Calculated properties

formula, system, method, remark, (-1/-2) charge transition level above the VBM of 4H-SiC [eV]
C interstitial near the SiO2/4H-SiC(1-100) interface, "1.0 Å into the amorphous SiO2 from interface 2, bonded to 1 C + 1 O at charge +2, bonded to 1 C + 1 O + 1 Si at charge -2", r2SCAN meta-GGA, one site in one model; one charge is only metastable; not converged with the cell's size; the same calculation in HSE06 missed its lab check, 3.41